When SmFeO3 (Pnma) is measured, the saturation moment per atom is 0.0082 μB (orthoferrite, in a saturating field, weak ferromagnetic moment of canted antiferromagnet). rVV10 gives orthoferrite SmFeO3 (remark: in its own antiferromagnetic order; 4f moments left out) a net magnetic moment of 0.0 μB/atom.